We ran r²SCAN+U on NiGe(OH)6 (space group P21) and found that its shear modulus is 66 GPa and its Young's modulus is 158 GPa.
We ran r2SCAN meta-GGA on Y2Po3 (space group Fddd) and found that its shear modulus is 20 GPa and its Young's modulus is 49 GPa.
When Mg2TaN3 (space group C2/c) is calculated with r2SCAN meta-GGA, the shear modulus is 161 GPa and the Young's modulus is 384 GPa.
We ran r2SCAN meta-GGA on CuGaSi2O6 (space group C2/c) and found that its shear modulus is 28 GPa and its Young's modulus is 64 GPa.
When LiAsTeO6 (space group R3) is calculated with r²SCAN+rVV10, the shear modulus is 135 GPa and the Young's modulus is 314 GPa.
We ran r2SCAN meta-GGA on Cs8Zr4Ti12O35Te (space group P1) and found that its shear modulus is 26 GPa and its Young's modulus is 66 GPa.
When Ni5GaAs (space group P4/mmm) is calculated with r2SCAN meta-GGA, the shear modulus is 85 GPa and the Young's modulus is 222 GPa.
When In5SbAs2P2 (space group C2) is calculated with r²SCAN+rVV10, the shear modulus is 29 GPa and the Young's modulus is 75 GPa.
When Ta3Ir4Al2Sb3 (space group P-43m) is calculated with r²SCAN+rVV10, the shear modulus is 76 GPa and the Young's modulus is 202 GPa.
We ran r²SCAN+U on Mg3RuW4O16 (space group P-1) and found that its shear modulus is 75 GPa and its Young's modulus is 196 GPa.
We ran r2SCAN meta-GGA on Y3NbO7 (space group P1) and found that its shear modulus is 73 GPa and its Young's modulus is 190 GPa. In the lab, Y3NbO7 (Fm-3m) shows a Young's modulus of 236 GPa.
We ran DFT-LDA on GaTh2N2 (space group P4/nmm) and found that its shear modulus is 54 GPa and its Young's modulus is 147 GPa.
We ran r2SCAN meta-GGA on HT-TiPtGe (space group Pnma) and found that its shear modulus is 80 GPa and its Young's modulus is 211 GPa.
We ran r2SCAN meta-GGA on RbAgTe (space group Pmma) and found that its shear modulus is 7 GPa and its Young's modulus is 19 GPa.
When Ni2Th7O12 (space group I4/mmm) is calculated with r2SCAN meta-GGA, the shear modulus is 62 GPa and the Young's modulus is 166 GPa.
We ran r2SCAN meta-GGA on NaHf2TaAl10Si (space group P4/nmm) and found that its shear modulus is 74 GPa and its Young's modulus is 176 GPa.
When W3ReGa (space group P4/nmm) is calculated with r2SCAN meta-GGA, the shear modulus is 161 GPa and the Young's modulus is 407 GPa.
We ran r²SCAN+U on sarcopside-type Ni3(PO4)2 (space group P21/c) and found that its shear modulus is 63 GPa and its Young's modulus is 160 GPa.
We ran r²SCAN+rVV10 on InAlN2 (space group Cm) and found that its shear modulus is 88 GPa and its Young's modulus is 226 GPa.
We ran r2SCAN meta-GGA on TiMn2Co4Sb3 (space group P3m1) and found that its shear modulus is 81 GPa and its Young's modulus is 205 GPa.
When Ag3SO4 (space group Fm-3m) is calculated with r2SCAN meta-GGA, the shear modulus is 22 GPa and the Young's modulus is 60 GPa.
When W2B (space group I4/m) is calculated with r2SCAN meta-GGA, the shear modulus is 172 GPa and the Young's modulus is 443 GPa.
When Bi2RuSbO6(SeO4)2 (space group P-31c) is calculated with r²SCAN+rVV10, the shear modulus is 23 GPa and the Young's modulus is 57 GPa.
When Ca2Cu2Zn (space group Immm) is calculated with DFT (PBEsol), the shear modulus is 18 GPa and the Young's modulus is 48 GPa.
We ran r2SCAN meta-GGA on Pd5Cd (space group C2/m) and found that its shear modulus is 49 GPa and its Young's modulus is 133 GPa.
We ran r2SCAN meta-GGA on CaBeF4 (space group I41/amd) and found that its shear modulus is 31 GPa and its Young's modulus is 82 GPa.
When Hf2(BO4)(PO4) (space group I-4) is calculated with r2SCAN meta-GGA, the shear modulus is 122 GPa and the Young's modulus is 319 GPa.
When CsPt6Te2 (space group Fmmm) is calculated with r²SCAN+rVV10, the shear modulus is 23 GPa and the Young's modulus is 62 GPa.
We ran r²SCAN+U+rVV10 on Cu2Ti5O12 (space group P-1) and found that its shear modulus is 60 GPa and its Young's modulus is 162 GPa.
We ran r2SCAN meta-GGA on BaCa9Ir20 (space group R-3m) and found that its shear modulus is 70 GPa and its Young's modulus is 184 GPa.
We ran r2SCAN meta-GGA on Li2Zr3N4 (space group R-3m) and found that its shear modulus is 133 GPa and its Young's modulus is 320 GPa.
We ran r²SCAN+rVV10 on Ba4N2I (space group R-3m) and found that its shear modulus is 7 GPa and its Young's modulus is 19 GPa.